{"compound": "CrF5Sc", "space_group": "P21/m, #11", "method": "r²SCAN+U+rVV10", "ρ [g/cm^3]": 3.12, "decomposition energy (negative if stable) [meV/atom]": 37}
{"compound": "KLi2Te2", "space_group": "I4/mmm, #139", "method": "PBE", "ΔEf [eV atom⁻¹]": -0.89}
{"compound": "NiOsP", "space_group": "Pnma, #62", "method": "r2SCAN", "ΔEf [eV atom⁻¹]": -0.18}
{"compound": "Co2Al3", "space_group": "P-3m1", "method": "r2SCAN", "ΔEf [eV atom⁻¹]": -0.35}